First-principles data

Task: estimate the GGA-PBEsol result for Li2HgSiSe4 (space group Ama2).
Answer: Hill-averaged shear modulus G_H 13.54 GPa, E_Hill 36.01 GPa, ω_max(Γ) of the simulation cell 461.2 1/cm, ΔE relative to the I-42m configuration 2.699 meV/atom, ν_H 0.330 and polycrystalline longitudinal elastic wave velocity v_l 3.317 km/s

Task: estimate the HSE06 hybrid DFT result for CoNiCu2 intermetallic (space group P-6m2, no. 187) (remark: doubtful).
Answer: ΔH_f 0.0 eV atom⁻¹

Task: estimate the MS1 result for AgCeCu2 (space group P63/mmc) (on the lattice of MgCeCu2) (remark: doubtful: the average over energy may be far from the value at the Fermi level itself, and can even change the other way).
Answer: density of states within about 0.2 eV of the Fermi energy 1.513 states/eV per atom

Q: What does rev-vdW-DF2 give for the titanium molybdenum sulfide TiMoS4 (space group P-6m2, no. 187) (biaxially strained by +2% in the (0001) plane)?
A: The density of states within about 0.2 eV of the Fermi energy is 0.360 states/eV per atom, the energy difference ΔE with respect to the unstrained lattice is 9.960 meV/atom and the mean in-plane stress σ_∥ (positive = tensile) is 4.419 GPa.

Task: estimate the HSE06 hybrid DFT result for Ba4PTe2Br (space group I4/mmm, no. 139).
Answer: bulk elastic modulus 29 GPa

Q: What does PET-MAD-S 1.6 (machine-learned potential) give for Ga2AlB2P5 (space group R3m, no. 160)?
A: The ΔH_f is -0.3 eV atom⁻¹.

Q: What does GGA-PBEsol give for In4Al2NAs5 (space group P3m1, no. 156)?
A: The Hill-averaged shear modulus G_H is 27.39 GPa, the E_Hill is 72.14 GPa, the C11 is 100.4 GPa, the C12 is 47.88 GPa, the C13 is 40.86 GPa and the C33 is 132.8 GPa.

Task: estimate the r2SCAN meta-GGA result for HoBi2O4I (space group P4/mmm, no. 123).
Answer: magnetization M 0.5 Bohr magnetons per atom